amorphous Ta₂O₅ surface with an OH density of 4.7 nm⁻², reaction O-[C3H9Si]* + Ru(EtCp)2 → O-Ru(EtCp)* + [C3H9Si]EtCp (Ru(EtCp)2 = bis(ethylcyclopentadienyl)ruthenium) at a full inhibitor layer of (dimethylamino)trimethylsilane (bound by SiMe3(NMe2) + H* → SiC3H9* + C2H7N; 3.9 per nm²), less one molecule per cell,, 1.27 nm² surface unit cell, gas-phase pressure of 10 Pa by transition-state theory on optB88-vdW//r²SCAN+rVV10 (remark: not checked against measurements; a higher saddle may lie on the way; crowded by its periodic images; from a constrained structure, not a true saddle; one patch of a glass that a learned potential made; the slab has a lower form; with estimated vibrations) → log10 of the net rate per site in s⁻¹, ignoring competing reactions (150 °C) -29.3, log10 of the net rate per site in s⁻¹, ignoring competing reactions (250 °C) -23.3, log10 of the net rate per site in s⁻¹, ignoring competing reactions (350 °C) -19.7
bare W(110), reaction HfCp(NMe2)3 → C11H22HfN3* + H* (by C-H scission; HfCp(NMe2)3 = (cyclopentadienyl)tris(dimethylamido)hafnium) at a full inhibitor layer of butyl(dimethylamino)dimethylsilane (bound by SiMe2(nBu)(NMe2) → SiC8H20N* + ½ H2; 2.0 per nm²), 1.48 nm² cell, gas at 10 Pa by transition-state theory on rev-vdW-DF2//r²SCAN+rVV10 (remark: not checked against measurements; a product has no bond to the surface, and might desorb; assumes that the H is carried off; with estimated vibrations) → log10 of the net rate per site in s⁻¹, ignoring competing reactions (150 °C) -16.0, log10 of the net rate per site in s⁻¹, ignoring competing reactions (250 °C) -14.3, log10 of the net rate per site in s⁻¹, ignoring competing reactions (350 °C) -13.1
amorphous Al₂O₃ surface with an OH density of 7.2 nm⁻², reaction [C4H10O3P]* + Mo(cht)(CO)3 → [C4H10O3P]Mo(cht)(CO)2* + CO (Mo(cht)(CO)3 = tricarbonyl(cycloheptatriene)molybdenum) at a full inhibitor layer of butylphosphonic acid (bound by BuPO3H2 + OH* → PC4H10O3* + H2O; 5.4 per nm²), less one molecule per cell,, 1.11 nm² surface unit cell, gas-phase pressure of 10 Pa by transition-state theory on ωB97M-V//r²SCAN+rVV10 (remark: not checked against measurements; an unconfirmed saddle; one patch of a glass that a learned potential made; the reference layer relaxed to a lower form; the separated products may be too high; the slab has a lower form; with estimated vibrations) → log10 of the net rate per site in s⁻¹, ignoring competing reactions (150 °C) -17.2, log10 of the net rate per site in s⁻¹, ignoring competing reactions (250 °C) -14.3, log10 of the net rate per site in s⁻¹, ignoring competing reactions (350 °C) -12.4
pristine Co(0001), reaction Ru(EtCp)2 → C14H17Ru* + H* (by C-H scission; Ru(EtCp)2 = bis(ethylcyclopentadienyl)ruthenium) at a full inhibitor layer of acetylacetone (enol) (bound by Hacac → C5H7O2* + ½ H2; 2.7 per nm²), 1.47 nm² surface unit cell, gas-phase pressure of 10 Pa by transition-state theory on optB88-vdW//r²SCAN+rVV10 (remark: not checked against measurements; assumes that the H is carried off; the inhibitors move aside, over an unknown barrier; with estimated vibrations) → log10 of the net rate per site in s⁻¹, ignoring competing reactions (150 °C) -22.4, log10 of the net rate per site in s⁻¹, ignoring competing reactions (250 °C) -18.4, log10 of the net rate per site in s⁻¹, ignoring competing reactions (350 °C) -15.6
pristine Mo(110), reaction MoO2Br2 → MoO2Br* + Br* at a full inhibitor layer of bis(dimethylamino)dimethylsilane (bound by SiMe2(NMe2)2 → SiC6H17N2* + ½ H2; 2.0 per nm²), 1.54 nm² surface unit cell, gas-phase pressure of 10 Pa by transition-state theory on rev-vdW-DF2//r²SCAN+rVV10 (remark: not checked against measurements; from a constrained structure, not a true saddle; the adsorbed precursor is ionized, so this holds only at about one per cell; the inhibitors move aside, over an unknown barrier; the rate leaves out the wait in a deeper state, so may be far too fast; the top may be a constrained point on the way into the layer; with estimated vibrations) → log10 of the net rate per site in s⁻¹, ignoring competing reactions (250 °C) 4.1, log10 of the net rate per site in s⁻¹, ignoring competing reactions (400 °C) 4.0, log10 of the net rate per site in s⁻¹, ignoring competing reactions (550 °C) 3.6
bare Ge(100), with buckled dimers (p(2×2)), reaction PCl3 → PCl2* + Cl*, 1.28 nm² cell, gas at 10 Pa by transition-state theory on rev-vdW-DF2//r²SCAN+rVV10 (remark: this method missed its lab check on sticking probabilities; a by-product's leaving isn't counted; a lower path may exist; the product can fall back, so it assumes a further step that takes 1 s) → log10 of the net rate per site in s⁻¹, ignoring competing reactions (150 °C) 4.3, log10 of the net rate per site in s⁻¹, ignoring competing reactions (250 °C) 4.1, log10 of the net rate per site in s⁻¹, ignoring competing reactions (350 °C) 2.8, log10 of the net rate per site in s⁻¹, ignoring competing reactions (450 °C) 0.8
amorphous SiO₂ surface with an OH density of 4.1 nm⁻², reaction O-[C4H12NSi]* + Zr(NMe2)4 → O-Zr(NMe2)3* + [C4H12NSi]NMe2 (Zr(NMe2)4 = tetrakis(dimethylamido)zirconium) at a full inhibitor layer of bis(dimethylamino)dimethylsilane (bound by SiMe2(NMe2)2 + H* → SiC4H12N* + C2H7N; 2.1 per nm²), 1.45 nm² surface unit cell, gas-phase pressure of 10 Pa by transition-state theory on ωB97M-V//r²SCAN+rVV10 (remark: not checked against measurements; an unconfirmed saddle; one patch of a glass that a learned potential made; the slab has a lower form; with estimated vibrations) → log10 of the net rate per site in s⁻¹, ignoring competing reactions (150 °C) -16.8, log10 of the net rate per site in s⁻¹, ignoring competing reactions (250 °C) -14.6, log10 of the net rate per site in s⁻¹, ignoring competing reactions (350 °C) -13.0
a-MoO₃ with 4.1 OH/nm² (Mo native oxide model), reaction HfCp2Me2 → Hf(C5H5)2Me* + Me* (HfCp2Me2 = bis(cyclopentadienyl)dimethylhafnium), 1.46 nm² surface unit cell, gas-phase pressure of 10 Pa by transition-state theory on HSE06-D3(BJ)//r²SCAN+rVV10 (remark: r2SCAN+rVV10 missed its lab check on sticking probabilities; an upper limit; from a constrained structure, not a true saddle; one patch of a glass that a learned potential made; with estimated vibrations) → log10 of the net rate per site in s⁻¹, ignoring competing reactions (150 °C) -4.3, log10 of the net rate per site in s⁻¹, ignoring competing reactions (250 °C) -3.8, log10 of the net rate per site in s⁻¹, ignoring competing reactions (350 °C) -3.5, log10 of the net rate per site in s⁻¹, ignoring competing reactions (450 °C) -3.3